Calculated properties

When the initial uptake of Hf(NO3)4 after the inhibitor aniline (100 Pa; a full layer wherever it stays) on bare W(110) versus amorphous Si$_3$N$_4$ with 4.3 NH$_2$ and 4.3 NH per nm² (precursor gas at 10 Pa) is calculated with transition-state theory on optB88-vdW//r2SCAN+rVV10 (no better than guessing on published processes) (remark: r2SCAN+rVV10 missed its lab check on sticking probabilities; first steps on ideal surfaces, not a film's selectivity; one patch of a glass that a learned potential made; the slab has a lower form; this approach missed its lab check on selectivity; uptake on Si3N4 may be too high; uptake on W(110) is rough), the orders of magnitude by which uptake on W(110) is faster than on Si$_3$N$_4$ at 150 °C is 0.0, the orders of magnitude by which uptake on W(110) is faster than on Si$_3$N$_4$ at 250 °C is 0.5 and the orders of magnitude by which uptake on W(110) is faster than on Si$_3$N$_4$ at 350 °C is 1.4.